DFT results

Q: What does LAK give for ordered Ga$_{0.2}$Al$_{0.8}$Sb$_{0.6}$As$_{0.4}$ (R3m, No. 160) (remark: doubtful: it includes the strain energy of another functional's geometry)?
A: The ΔH$_f$ is -0.3 eV atom⁻¹.

Task: estimate the HISS result for c-boron nitride (+3.6% [001] uniaxial strain).
Answer: frequency of the lowest Γ-point optical mode (negative values denote imaginary frequencies) 1060 cm-1

Task: estimate the PET-OMat-S (machine-learned potential) result for GaPrSe$_2$ (Pm, No. 6).
Answer: atomic volume 25 Å³/atom

Q: What does rVV10 give for ordered LaSe$_{0.25}$S$_{0.75}$At (Cm, No. 8)?
A: The electron effective mass is 1.55 m₀.

Task: estimate the PBEsol result for InAgGeSe$_4$ (I-4, No. 82) (+1.5% [001] uniaxial strain).
Answer: strain energy 0.544 meV atom⁻¹ and uniaxial normal stress (compression negative) 0.464 GPa

Task: estimate the HSE06 result for Ga$_3$N$_2$As (P3m1, No. 156) (biaxial ε$_∥$ = +1%, (10-10) plane).
Answer: electronic DOS in a window of about ±0.4 eV centered on the Fermi energy 0.062 states/eV per atom, strain energy 2.327 meV atom⁻¹ and mean in-plane normal stress in the tension-positive convention 2.513 GPa

In the lab, unstrained GaN (P63mc) shows a density of 6.1 g/cm³ (298 K).
Q: What does r²SCAN give for rock-salt GaN (Fm-3m) (+2% uniaxial strain along [001])?
A: The mass per unit volume is 7.321 g/cc, the mean distance to the closest neighbouring atom is 2.099 Å, the shortest N–neighbor distance in the first coordination shell is 2.099 Å, the longest N bond length in the first coordination shell is 2.155 Å and the mean transverse strain ε$_{trans}$ is -0.611 %.

Task: estimate the PBEsol result for FrCuS (Cmcm) (remark: doubtful).
Answer: directionally averaged hole effective mass (harmonic mean) 0.495 m₀